DFT results

Calculations on thiophene adsorbed on fluorinated monoclinic HfO2(-111), with 18.3 F per nm² (coverage 0.76 per nm², intact) with r²SCAN+rVV10 (remark: the surface is metastable, as it has a lower form; a bond of the surface opens) yield a deformation energy of the surface of 0.21 eV, a deformation energy of the adsorbate of 0.01 eV, an interaction energy of the deformed adsorbate and surface of -0.85 eV and a nonlocal dispersion term of the adsorption energy of -0.36 eV.